According to r2SCAN molecular dynamics, the recoil ejection of Cl from the surface of Cl-passivated 2×1 Si(100) surface with each dimer atom capped by a single Cl (kick 50° from the outward normal at a random open azimuth to the Cl atom, which has 1 Cl-Si bond to the surface and is outermost, 1.18 nm² cell at 0 K) (remark: this method missed its lab check on differences between elements' cohesive energies; from the kinematics of one elastic head-on hit from behind, so not a sputtering threshold) has a He ion energy required to give the threshold recoil in a head-on elastic collision of 15.6 eV, a Ne ion energy required to give the threshold recoil in a head-on elastic collision of 6.17 eV, an Ar ion energy required to give the threshold recoil in a head-on elastic collision of 5.72 eV, a Kr ion energy required to give the threshold recoil in a head-on elastic collision of 6.82 eV, a Xe ion energy required to give the threshold recoil in a head-on elastic collision of 8.51 eV and a lowest primary electron energy able to impart the threshold recoil of 85.0 keV.